When a defect pair of a Sr substitutional on Zr and a F substitutional on O in monoclinic ZrO2 (charge 0, spin 1/2, on the O site with 3 Zr at a mean 2.09 Å, about C1 symmetry, nucleus: Zr with 7 O at 2.05 to 2.25 Å, 3.12 Å from the atom with the most spin) is calculated with r2SCAN on HSE06 geometries (remark: this charge is never the stable one; the isotropic part lacks core polarization; in a test radical the isotropic part was over 25% off the all-electron value), the ⁹¹Zr anisotropic hyperfine coupling constant b (A∥ = a + 2b) is 0.21 MHz.